Simulation summary

PET-MAD-S 1.6 (machine-learned potential) predicts that Sr<sub>2</sub>Mg<sub>2</sub>AgAu<sub>3</sub>Zn<sub>2</sub> (space group C2, No. 5) has an E<sub>form</sub> of -0.49 eV per atom.
HSE06 predicts that Fe4PtPd (space group F-43m) has an average DOS within approximately ±0.4 eV of the Fermi level of 0.383 states/eV per atom, a spin polarisation near the Fermi level of -41.61 % and a largest atomic spin magnetic moment of 3.148 Bohr magnetons.
r²SCAN gives Sb<sub>Cd</sub> in stannite Cu<sub>2</sub>CdSnTe<sub>4</sub> (1-in-5 replacement) an a-axis lattice constant of 6.277 angstrom, a c of 12.48 angstrom, an average bond length at the dopant site (4 nearest neighbors) of 3.004 angstrom and a per-atom volume change ΔV/V<sub>0</sub> of 1.652 %.
r²SCAN gives N<sub>i</sub><sup>×</sup> in Ca-Mg-Cu compound Ca<sub>2</sub>MgCu<sub>2</sub> (space group P-3m1, No. 164) (simulation box of 30 atoms) a maximum host-atom displacement Δr<sub>max</sub> of 0.472 angstrom.
r²SCAN predicts that the (001) surface plane of arsenopyrite-type FeAsSe (10.8 Å slab) has an electron affinity (EA) of 4.99 eV.
PBEsol gives Ba<sub>4</sub>LiAg<sub>3</sub>Hf<sub>2</sub>S<sub>10</sub> (space group P1, No. 1) a mass density of 5.522 g/cm³, a mean NN distance of 2.562 angstrom, an a-axis lattice constant of 7.049 angstrom, a lattice parameter b of 8.021 angstrom, a c of 9.100 angstrom and an average distance from Li to its 4 nearest neighbors of 2.396 angstrom.
PBEsol gives the Ni-Al-Ru compound NiAl<sub>2</sub>Ru<sub>2</sub> (space group P4/m, No. 83) an average volume per atom of 12.7 Å^3/atom.
HSE06 gives a neutral Sc-on-Co antisite in ScCo4Al8 (space group I4/mmm) (26-atom cell) an average DOS within approximately ±0.4 eV of the Fermi level of 0.336 states/eV per atom.
HSE06 predicts that the (100) surface of Cd4ZnTe5 (space group I-4) (5.1 Å film) has a calculated smallest direct gap of 2.466 eV. In the lab, Cd0.8Zn0.2Te (alloy, F-43m) shows an optical gap of 1.57 eV (300 K, transmission cut-on energy, optical transmission).
HSE06 gives the (10-10) surface of ScNi3Ga2 (space group P63/mmc) (7.0 Å film) (remark: doubtful: it includes the strain energy of another functional's geometry) a surface energy σ of 2.02 J m⁻².
HISS predicts that a neutral O interstitial in Y6In2CO (space group Fm-3m) (30-atom cell) has an average DOS within approximately ±0.4 eV of the Fermi level of 0.358 states/eV per atom.
r²SCAN gives the (100) surface plane of LaFeSi<sub>2</sub> (lanthanum iron silicide) (space group Cmcm, No. 63) (8.2 Å slab) a WF of 3.55 eV.
r2SCAN+D3(BJ)-ATM predicts that the La-Au-Zn-Ga compound LaAu<sub>2</sub>ZnGa<sub>2</sub> (space group P-3m1, No. 164) has an average DOS within approximately ±0.2 eV of the Fermi level of 0.429 states/eV per atom.
HSE12s predicts that the (100) surface plane of Fe-Pt compound FePt<sub>4</sub> (space group I4/m, No. 87) (9.2 Å slab) has a WF of 5.00 eV.
vdW-DF2 gives the (110) surface plane of Ru<sub>2</sub>NiGeSi<sub>2</sub> (space group P4/mmm, No. 123) (4.2 Å slab) an average DOS within approximately ±0.2 eV of the Fermi level of 0.517 states/eV per atom.
r²SCAN gives the (010) surface plane of Cs<sub>2</sub>AuCdO (cesium gold cadmium oxide) (space group P2<sub>1</sub>/m, No. 11) (9.7 Å slab) an ionization potential of 2.47 eV.
SCAN+rVV10 predicts that Li<sub>i</sub><sup>×</sup> in NaAcTe<sub>2</sub> (sodium actinium telluride) (space group R-3m, No. 166) (pure-element reservoirs, 28-atom supercell) (remark: doubtful: it includes the strain energy of another functional's geometry) has a defect formation energy of -0.04 eV.
SOGGA predicts that S<sub>Br</sub> (4-fold site) in RbCu<sub>2</sub>Br<sub>3</sub> (rubidium copper bromide) (space group Cmcm, No. 63) (1-in-12 replacement) has a total spin moment m<sub>s</sub> of the cell of 0.999 Bohr magnetons and a largest atomic spin magnetic moment of 0.137 Bohr magnetons.
DD-r2SCANH predicts that K<sub>2</sub>PbSnAs<sub>2</sub> (potassium lead tin arsenide) (space group P3m1, No. 156) has a calculated widest DOS gap near the Fermi level E<sub>F</sub> of 0.769 eV and a calculated E<sub>gap</sub> (HOMO-LUMO) of 0.769 eV.
PBEsol predicts that a (10-11) slab of ZrB<sub>2</sub> (zirconium boride) (~13 Å thick, outermost Zr replaced by Hf) has a mean NN distance of 2.022 angstrom, a geometric thickness (center to center of the outermost atoms) of 11.23 angstrom and a distance from a substituted site to the nearest host atom in the film of 2.435 angstrom.
N12-SX predicts that the (001) surface plane of ordered Ba<sub>0.5</sub>Sr<sub>0.5</sub> (space group I4<sub>1</sub>/amd, No. 141) (9.6 Å slab) has a WF of 2.31 eV.
PET-OMat-S (machine-learned potential) gives SrInAlS4 (space group P4/nbm) an elastic stiffness constant C<sub>44</sub> of 13.01 GPa, a ν<sub>H</sub> of 0.274, a polycrystalline P-wave velocity of 4.080 km/s, a transverse sound velocity v<sub>t</sub> of the polycrystalline aggregate of 2.276 km/s and a Debye temperature Θ<sub>D</sub> from the average sound velocity of 254.2 K.
HSE06 predicts that P substituting for Se (site 2 of 2) in Pb7S4Se3 (space group C2/m) (1 in 9) has a substitution energy E<sub>sub</sub> of 2.07 eV.
r2SCAN+SOC predicts that V<sub>Hg</sub><sup>×</sup> (site 2 of 3) in ordered Hg<sub>0.5</sub>Zn<sub>0.5</sub>Te (space group P1, No. 1) (simulation box of 24 atoms) has a calculated widest DOS gap near the Fermi level E<sub>F</sub> of 0.592 eV and a calculated E<sub>gap</sub> (HOMO-LUMO) of 0.000 eV.
r²SCAN predicts that the (0001) surface plane of Mg-Cu-Zn compound Mg<sub>4</sub>Cu<sub>2</sub>Zn (space group R-3m, No. 166) (21.1 Å slab) has an average DOS within approximately ±0.2 eV of the Fermi level of 0.325 states/eV per atom.
PBEsol predicts that a neutral Zn vacancy (site 3 of 3) in CaZn11 (space group I41/amd) (24-atom cell) has an average DOS within approximately ±0.4 eV of the Fermi level of 0.242 states/eV per atom.
vdW-DF3-opt2 predicts that Ta<sub>Zr</sub> (site 2 of 3) in Zr<sub>5</sub>Ti<sub>2</sub>N<sub>7</sub> (zirconium titanium nitride) (space group I4/mmm, No. 139) (x_Ta = 20%) has an average DOS within approximately ±0.4 eV of the Fermi level of 0.415 states/eV per atom.
r²SCAN predicts that As<sub>S</sub> (site 5 of 5) in ordered ZrS<sub>1.25</sub>Se<sub>0.25</sub>Te<sub>0.5</sub> (space group Pm, No. 6) (1-in-15 replacement) has an average DOS within approximately ±0.4 eV of the Fermi level of 0.148 states/eV per atom.
PBEsol predicts that BaPdP (space group I41md) has an average DOS within approximately ±0.2 eV of the Fermi level of 0.586 states/eV per atom, an isotropic shear modulus μ (Hill approximation) of 31.65 GPa, an aggregate Young's modulus Y (VRH) of 83.50 GPa, an elastic stiffness constant C<sub>11</sub> of 104.2 GPa, an elastic stiffness constant C<sub>12</sub> of 58.79 GPa and an elastic stiffness constant C<sub>13</sub> of 58.31 GPa.
r²SCAN gives F<sub>N</sub> (site 2 of 4) in Zr<sub>7</sub>C<sub>3</sub>N<sub>4</sub> (space group Cm, No. 8) (1-in-12 replacement) an a-axis lattice constant of 5.715 angstrom, a lattice parameter b of 3.298 angstrom, a c of 18.88 angstrom, an average bond length at the dopant site (6 nearest neighbors) of 2.513 angstrom and a per-atom volume change ΔV/V<sub>0</sub> of 1.115 %.
PBEsol predicts that Na2AgCl3 (space group Immm) (remark: without LO-TO splitting) has a maximum zone-center phonon frequency (no LO-TO splitting) of 196 1/cm.
PBEsol predicts that the (110) surface of NbRuCu (space group I4mm) (4.6 Å film) has a WF of 4.73 eV.